Computed values

Q: What does ωB97M-V//ωB97X-D3(BJ) give for the gas-phase protonolysis of CpTa(CO)4 by PH$_3$, giving Ta(PH$_2$)(CO)$_4$ and CpH (remark: this method missed its lab check on activation energies; the saddle lies below the separated products)?
A: The activation enthalpy at 298 K (from separated reactants, singlet path) is 220.0 kJ/mol.

Task: estimate the CCSD(T)//ωB97X-D3(BJ) result for the gas-phase ligand exchange AlH2(C2H5) + SiH4 → AlH3 + SiH3CH2CH3 (remark: not checked against measurements).
Answer: activation enthalpy at 298 K (from separated reactants, singlet path) 88.9 kJ/mol

Task: estimate the ωB97M-V//ωB97X-D3(BJ) result for the gas-phase protolysis Pt(MeCp)(CH3)F2 + HF → Pt(MeCp)F3 + CH4 (remark: this method missed its lab check on activation energies).
Answer: activation enthalpy at 298 K (from separated reactants, singlet path) 163.6 kJ/mol

Q: What does PBE0-D3(BJ)//ωB97X-D3(BJ) give for the gas-phase protolysis Ni(Me-amd)2 + HCOOH → Ni(Me-amd)(HCOO) + HMe-amd (HMe-amd: N,N'-dimethylacetamidine, Me-amd: N,N'-dimethylacetamidinate) (remark: the same calculation in ωB97M-V missed its lab check on activation energies; the saddle lies below the separated products; spin-contaminated)?
A: The activation enthalpy at 298 K (from separated reactants, singlet path) is -46.6 kJ/mol.

Task: estimate the PW6B95-D3(BJ)//ωB97X-D3(BJ) result for the gas-phase silylation CrO2Cl2 + Si2Cl6 → CrO2(SiCl3)Cl + SiCl4 (remark: not checked against measurements).
Answer: activation enthalpy at 298 K (from separated reactants, singlet path) 192.5 kJ/mol

Q: What does PBE0-D3(BJ)//ωB97X-D3(BJ) give for SiH$_3$N(CH$_3$)$_2$ + HBr → SiH$_2$BrN(CH$_3$)$_2$ + H$_2$ (gas-phase protonolysis) (remark: the same calculation in ωB97M-V missed its lab check on activation energies)?
A: The activation enthalpy at 298 K (from separated reactants, singlet path) is 84.6 kJ/mol.

Task: estimate the ωB97M-V//ωB97X-D3(BJ) result for the gas-phase oxidative addition of HBr to the acetylacetonate complex Rh(C$_2$H$_4$)$_2$(acac), yielding the bromine-bearing product RhH(C$_2$H$_4$)$_2$(acac)Br (acac: acetylacetonate) (remark: this method missed its lab check on activation energies; part of the path wasn't followed, so the barrier may be higher).
Answer: activation enthalpy at 298 K (from separated reactants, singlet path) 35.1 kJ/mol

Task: estimate the PW6B95-D3(BJ)//ωB97X-D3(BJ) result for gas-phase ligand exchange between GeH$_4$ and BCl$_3$ to form GeH$_3$Cl and BHCl$_2$ (remark: not checked against measurements).
Answer: activation enthalpy at 298 K (from separated reactants, singlet path) 99.5 kJ/mol

Task: estimate the ωB97M-V//ωB97X-D3(BJ) (ωB97X-V for some structures) result for the vapor-phase conversion of Ru(C$_6$H$_6$) into RuH(C$_6$H$_6$)Br via HBr oxidative addition (remark: this method missed its lab check on activation energies; spin-contaminated).
Answer: activation enthalpy at 298 K (from separated reactants, singlet path) -15.7 kJ/mol

Q: What does PW6B95-D3(BJ)//ωB97X-D3(BJ) give for In(CH$_3$)$_3$ + PH$_3$ → In(CH$_3$)$_2$(PH$_2$) + CH$_4$ (gas-phase protonolysis) (remark: the same calculation in ωB97M-V missed its lab check on activation energies)?
A: The activation enthalpy at 298 K (from separated reactants, singlet path) is 106.7 kJ/mol.

Task: estimate the CCSD(T)//ωB97X-D3(BJ) result for the gas-phase abstraction AlH(CH3)2 + Br → AlH(CH2)(CH3) + HBr (remark: the same calculation in ωB97M-V missed its lab check on activation energies; the saddle lies below the separated products; its basis overbinds saddles with such heavy atoms, so the barrier is probably too low).
Answer: activation enthalpy at 298 K (from separated reactants, doublet path) 24.9 kJ/mol

Task: estimate the ωB97M-V//ωB97X-D3(BJ) result for Mo(CH$_3$O)$_2$Cl$_3$ + CH$_3$OH → Mo(CH$_3$O)$_3$Cl$_2$ + HCl (gas-phase protonolysis) (remark: this method missed its lab check on activation energies; the saddle lies below the separated products).
Answer: activation enthalpy at 298 K (from separated reactants, doublet path) -16.4 kJ/mol

Task: estimate the PW6B95-D3(BJ)//ωB97X-D3(BJ) result for the gas-phase protolysis SiI(CH3)3 + HI → SiI2(CH3)2 + CH4 (remark: the same calculation in ωB97M-V missed its lab check on activation energies).
Answer: activation enthalpy at 298 K (from separated reactants, singlet path) 141.3 kJ/mol

Task: estimate the PW6B95-D3(BJ)//ωB97X-D3(BJ) result for the silylation channel of the gas-phase GeH$_4$ + SiH$_2$Cl$_2$ reaction leading to GeH$_3$SiHCl$_2$ + H$_2$ (remark: not checked against measurements).
Answer: activation enthalpy at 298 K (from separated reactants, singlet path) 250.7 kJ/mol

Q: What does r2SCAN-D4//ωB97X-D3(BJ) give for gas-phase ligand exchange between TaH$_3$Br$_2$ and SiH$_4$ to form TaH$_4$Br and SiH$_3$Br (remark: not checked against measurements; the saddle lies below the separated products)?
A: The activation enthalpy at 298 K (from separated reactants, singlet path) is 63.1 kJ/mol.

Task: estimate the PW6B95-D3(BJ)//ωB97X-D3(BJ) result for the gas-phase protolysis RhCp(CO)2 + CH3C(O)OH → Rh(CH3C(O)O)(CO)2 + CpH (remark: the same calculation in ωB97M-V missed its lab check on activation energies; part of the path wasn't followed, so the barrier may be higher).
Answer: activation enthalpy at 298 K (from separated reactants, singlet path) 97.8 kJ/mol

Task: estimate the r2SCAN-D4//ωB97X-D3(BJ) result for the gas-phase protolysis RuCp2 + CH3SH → Ru(CH3S)Cp + CpH (remark: the same calculation in ωB97M-V missed its lab check on activation energies; the saddle lies below the separated products; part of the path wasn't followed, so the barrier may be higher).
Answer: activation enthalpy at 298 K (from separated reactants, singlet path) 128.8 kJ/mol

Task: estimate the r2SCAN-D4//ωB97X-D3(BJ) result for the gas-phase abstraction Rh(EtCp)(chd) + F → Rh(cyclo[C(CHCH3)CHCHCHCH])(chd) + HF (chd: 1,3-cyclohexadiene) (remark: the same calculation in ωB97M-V missed its lab check on activation energies).
Answer: activation enthalpy at 298 K (from separated reactants, doublet path) -195.3 kJ/mol

Q: What does PBE0-D3(BJ)//ωB97X-D3(BJ) give for the gas-phase abstraction W((CH3)3CN)2(N(CH3)2)2 + H → W(CH3C(CH2)(CH3)N)((CH3)3CN)(N(CH3)2)2 + H2 (remark: the same calculation in ωB97M-V missed its lab check on activation energies)?
A: The activation enthalpy at 298 K (from separated reactants, doublet path) is 26.8 kJ/mol.

Q: What does CCSD(T)//ωB97X-D3(BJ) give for MoO$_2$Br$_2$ + CH$_3$CH$_2$OH → MoO$_2$(CH$_3$CH$_2$O)Br + HBr (gas-phase protonolysis) (remark: the same calculation in ωB97M-V missed its lab check on activation energies; its basis overbinds saddles with such heavy atoms, so the barrier is probably too low)?
A: The activation enthalpy at 298 K (from separated reactants, singlet path) is 24.5 kJ/mol.

Task: estimate the ωB97M-V//ωB97X-D3(BJ) result for the gas-phase oxidative addition Ir(hfac)(CO)2 + SiH2Cl2 → IrH(SiHCl2)(hfac)(CO)2 (hfac: hexafluoroacetylacetonate) (remark: this method missed its lab check on activation energies).
Answer: activation enthalpy at 298 K (from separated reactants, singlet path) 46.8 kJ/mol

Q: What does PW6B95-D3(BJ)//ωB97X-D3(BJ) give for the gas-phase protolysis TaF5 + CH3C(O)OH → Ta(CH3C(O)O)F4 + HF (remark: the same calculation in ωB97M-V missed its lab check on activation energies; the saddle lies below the separated products)?
A: The activation enthalpy at 298 K (from separated reactants, singlet path) is -19.1 kJ/mol.

Q: What does r2SCAN-D4//ωB97X-D3(BJ) give for the gas-phase protolysis RuCl2(CO)3 + HCOOH → Ru(HCOO)Cl(CO)3 + HCl (remark: the same calculation in ωB97M-V missed its lab check on activation energies)?
A: The activation enthalpy at 298 K (from separated reactants, singlet path) is -41.6 kJ/mol.

Q: What does ωB97M-V//ωB97X-D3(BJ) give for MoO$_2$Br$_2$ + HCOOH → MoO(HCOO)(OH)Br$_2$ (addition, gas phase) (remark: not checked against measurements)?
A: The activation enthalpy at 298 K (from separated reactants, singlet path) is 14.6 kJ/mol.

Task: estimate the r2SCAN-D4//ωB97X-D3(BJ) result for the gas-phase ligand exchange TaHBr4 + SiH4 → TaH2Br3 + SiH3Br (remark: not checked against measurements).
Answer: activation enthalpy at 298 K (from separated reactants, singlet path) 84.5 kJ/mol

Task: estimate the PBE0-D3(BJ)//ωB97X-D3(BJ) result for the vapor-phase conversion of IrCl(CO)$_3$ into Ir(C$_2$H$_5$)ClI(CO)$_3$ via CH$_3$CH$_2$I oxidative addition (remark: the same calculation in ωB97M-V missed its lab check on activation energies; backside and radical paths weren't searched).
Answer: activation enthalpy at 298 K (from separated reactants, singlet path) 131.7 kJ/mol

Q: What does ωB97M-V//ωB97X-D3(BJ) give for the gas-phase ligand exchange SiBr4 + AlI3 → SiBr3I + AlBrI2 (remark: not checked against measurements)?
A: The activation enthalpy at 298 K (from separated reactants, singlet path) is 69.9 kJ/mol.

Q: What does PBE0-D3(BJ)//ωB97X-D3(BJ) give for gas-phase ligand exchange between WH$_3$Cl$_3$ and SiH$_4$ to form WH$_4$Cl$_2$ and SiH$_3$Cl (remark: not checked against measurements)?
A: The activation enthalpy at 298 K (from separated reactants, singlet path) is 55.6 kJ/mol.

Q: What does r2SCAN-D4//ωB97X-D3(BJ) give for Hf(CH$_3$O)$_2$Cl$_2$ + CH$_3$OH → Hf(CH$_3$O)$_3$Cl + HCl (gas-phase protonolysis) (remark: the same calculation in ωB97M-V missed its lab check on activation energies; the saddle lies below the separated products)?
A: The activation enthalpy at 298 K (from separated reactants, singlet path) is 3.2 kJ/mol.

Task: estimate the PBE0-D3(BJ)//ωB97X-D3(BJ) result for the gas-phase abstraction Ru(PhEt)(chd) + F → Ru(cyclo[C(CHCH3)CHCHCHCHCH])(chd) + HF (PhEt: ethylbenzene, chd: 1,3-cyclohexadiene) (remark: the same calculation in ωB97M-V missed its lab check on activation energies).
Answer: activation enthalpy at 298 K (from separated reactants, doublet path) -172.6 kJ/mol

Q: What does r2SCAN-D4//ωB97X-D3(BJ) give for the gas-phase protolysis MoCp2Cl2 + CH3OH → Mo(CH3O)CpCl2 + CpH (remark: the same calculation in ωB97M-V missed its lab check on activation energies; spin-contaminated)?
A: The activation enthalpy at 298 K (from separated reactants, singlet path) is 85.5 kJ/mol.

Q: What does ωB97M-V//ωB97X-D3(BJ) give for gas-phase ligand exchange between GaH$_2$(CH$_3$) and SiH$_4$ to form GaH$_3$ and SiH$_3$CH$_3$ (remark: not checked against measurements)?
A: The activation enthalpy at 298 K (from separated reactants, singlet path) is 111.8 kJ/mol.